Simulation summary

Q: What does r2SCAN give for the (110) face of HfCu₂ (space group I4/mmm) (film thickness 9.2 Å)?
A: The mean nearest-neighbour (NN) spacing is 2.621 Å, the slab thickness between the outermost nuclei is 7.024 Å and the minimum interatomic distance is 2.589 Å.

Q: What does HSE06 give for the (110) surface of BaNb2O6 (space group C2/m) (10.8 Å film)?
A: The mean nearest-neighbour (NN) spacing is 1.931 Å, the slab thickness between the outermost nuclei is 9.726 Å and the minimum interatomic distance is 1.769 Å.

Q: What does PBEsol give for the (100) face of LuFe₄Ge₂ (space group P4₂/mnm) (film thickness 3.5 Å)?
A: The mean nearest-neighbour (NN) spacing is 2.292 Å, the slab thickness between the outermost nuclei is 2.934 Å and the minimum interatomic distance is 2.138 Å.

Q: What does r2SCAN give for the (110) face of TiNbV (space group P4/nmm) (film thickness 4.5 Å)?
A: The mean nearest-neighbour (NN) spacing is 2.455 Å, the slab thickness between the outermost nuclei is 2.213 Å and the minimum interatomic distance is 2.212 Å.

Q: What does HSE06 give for the (010) face of Rb₄Au₂O (space group C2/m) (film thickness 4.3 Å)?
A: The mean nearest-neighbour (NN) spacing is 2.651 Å, the slab thickness between the outermost nuclei is 3.509 Å and the minimum interatomic distance is 2.487 Å.

Task: estimate the PBEsol result for the (100) face of InBi (space group P4/nmm) (film thickness 7.3 Å).
Answer: mean nearest-neighbour (NN) spacing 3.198 Å, slab thickness between the outermost nuclei 4.795 Å and minimum interatomic distance 3.138 Å

Q: What does HSE06 give for the (010) face of Mn₂ZrWO₈ (space group Cmmm) (film thickness 7.0 Å) (remark: not the ground state)?
A: The mean nearest-neighbour (NN) spacing is 1.916 Å, the slab thickness between the outermost nuclei is 6.106 Å and the minimum interatomic distance is 1.801 Å.

Q: What does r2SCAN give for the (101̄0) face of Sc₃RhNi₂Sn₃ (space group P6̄2m) (film thickness 12.6 Å)?
A: The mean nearest-neighbour (NN) spacing is 2.655 Å, the slab thickness between the outermost nuclei is 10.91 Å and the minimum interatomic distance is 2.569 Å.